Simulation summary

* amorphous Ga-Zn oxide (Ga:Zn = 5:1), O atom (bonded to 3 Ga; 3.06 Å from the defect) at an O vacancy (charge 0; the missing O was bonded to 3 Ga; nearest metals Ga at 1.5 Å, Ga at 1.7 Å, Ga at 2.4 Å, Ga at 3.1 Å and Ga at 3.4 Å): LAK on r2SCAN geometries (remark: such values missed their lab check; a learned potential made the glass) ¹⁷O QCC (C_Q) 6.63 MHz
* amorphous 2:1:3 indium-gallium-zinc oxide, O atom (bonded to 4 In; 3.23 Å from the defect) at an O vacancy (charge +2; the missing O was bonded to 3 In and 1 Ga; nearest metals In at 2.2 Å, In at 2.3 Å, In at 2.5 Å, Ga at 2.6 Å and Ga at 3.1 Å): r²SCAN (remark: such values missed their lab check; a learned potential made the glass; the sign means little, as η is near 1) ¹⁷O QCC (C_Q) 3.00 MHz, η (EFG) 0.91
* amorphous In-Ga-Zn oxide (In:Ga:Zn = 3:1:1), O atom (bonded to 2 In, 1 Ga and 1 Zn; 3.98 Å from the defect) at interstitial H (charge +1; as a hydroxyl; nearest metals Ga at 2.4 Å, In at 2.6 Å, Ga at 2.6 Å, In at 2.9 Å and In at 2.9 Å): r²SCAN (remark: such values missed their lab check; a learned potential made the glass) ¹⁷O QCC (C_Q) -2.18 MHz, η (EFG) 0.47
* a-InGaO (In:Ga = 3:1), O atom (bonded to 1 In and 2 Ga at 1.87 to 2.20 Å), pristine structure from quench run 5: HSE06 on r2SCAN geometries (remark: such values missed their lab check; a learned potential made the glass) ¹⁷O QCC (C_Q) 3.97 MHz
* amorphous 1:3:6 indium-gallium-zinc oxide, O atom (bonded to 1 Ga and 3 Zn; 2.76 Å from the defect) at an O vacancy holding one H (charge -1; as H on metal; the missing O was bonded to 1 In, 1 Ga and 2 Zn; nearest metals Zn at 1.6 Å, Zn at 1.8 Å, Ga at 2.2 Å, In at 2.3 Å and Zn at 2.6 Å): r²SCAN (remark: such values missed their lab check; a learned potential made the glass; it may ionize in a larger cell; metals trap two of the electrons, and in HSE06 such forms are almost never as stable as charge +1) ¹⁷O QCC (C_Q) -3.19 MHz, η (EFG) 0.39
* amorphous Ga-Zn oxide (Ga:Zn = 1:5), O atom (bonded to 4 Zn; 3.06 Å from the defect) at an O vacancy (charge +2; the missing O was bonded to 2 Ga and 1 Zn; nearest metals Zn at 2.3 Å, Ga at 2.9 Å, Ga at 2.9 Å, Zn at 3.0 Å and Zn at 3.2 Å): r²SCAN (remark: such values missed their lab check; a learned potential made the glass; includes a lasting rearrangement of the glass) ¹⁷O QCC (C_Q) 2.48 MHz, η (EFG) 0.71
* amorphous 1:4:1 indium-gallium-zinc oxide, O atom (bonded to 2 In and 1 Ga; 3.80 Å from the defect) at interstitial H (charge +1; as a hydroxyl; nearest metals Ga at 2.3 Å, Ga at 2.4 Å, Zn at 2.5 Å, Zn at 2.6 Å and Ga at 3.1 Å): r²SCAN (remark: such values missed their lab check; a learned potential made the glass) ¹⁷O QCC (C_Q) 5.51 MHz, η (EFG) 0.26
* amorphous In-Ga oxide (In:Ga = 1:2), O atom (bonded to 2 In and 1 Ga; to 3 In and 1 Ga without the defect; 2.24 Å from the defect) at an O vacancy (charge +2; the missing O was bonded to 1 In and 2 Ga; nearest metals Ga at 2.1 Å, In at 2.1 Å, Ga at 2.2 Å, Ga at 2.6 Å and Ga at 3.4 Å): HSE06 on r2SCAN geometries (remark: such values missed their lab check; a learned potential made the glass) ¹⁷O QCC (C_Q) 3.89 MHz
* a-InGaO (In:Ga = 1:1), O atom (bonded to 1 In and 2 Ga; 3.84 Å from the defect) at an O vacancy holding one H (charge -1; as H on metal; the missing O was bonded to 2 In and 1 Ga; nearest metals Ga at 1.9 Å, In at 2.3 Å, In at 2.5 Å, In at 3.6 Å and Ga at 3.7 Å): LAK on r2SCAN geometries (remark: such values missed their lab check; a learned potential made the glass; it may ionize in a larger cell; metals trap two of the electrons, and in HSE06 such forms are almost never as stable as charge +1) ¹⁷O QCC (C_Q) 4.18 MHz
* amorphous In-Ga oxide (In:Ga = 2:1), O atom (bonded to 2 In and 1 Ga; 3.00 Å from the defect) at an O vacancy holding two H (charge +2; as one H on metal and a hydroxyl; the missing O was bonded to 1 In and 2 Ga; nearest metals Ga at 2.0 Å, Ga at 2.1 Å, In at 2.4 Å, In at 3.0 Å and Ga at 3.7 Å): LAK on r2SCAN geometries (remark: such values missed their lab check; a learned potential made the glass) ¹⁷O QCC (C_Q) 4.05 MHz
* amorphous 5:1:6 indium-gallium-zinc oxide, O atom (bonded to 1 In, 1 Ga and 1 Zn; 3.83 Å from the defect) at an O vacancy (charge +2; the missing O was bonded to 2 In and 2 Zn; nearest metals Zn at 2.1 Å, In at 2.2 Å, In at 2.6 Å, Zn at 2.8 Å and Zn at 3.1 Å): LAK on r2SCAN geometries (remark: such values missed their lab check; a learned potential made the glass) ¹⁷O QCC (C_Q) 4.55 MHz
* amorphous 3:2:1 indium-gallium-zinc oxide, O atom (bonded to 2 In and 2 Zn; 3.30 Å from the defect) at interstitial H (charge -1; as a hydroxyl; nearest metals In at 2.6 Å, Zn at 2.6 Å, In at 2.7 Å, Ga at 2.8 Å and Ga at 3.0 Å): LAK on r2SCAN geometries (remark: such values missed their lab check; a learned potential made the glass; it may ionize in a larger cell; metals trap two of the electrons, and in HSE06 such forms are almost never as stable as charge +1) ¹⁷O QCC (C_Q) 2.87 MHz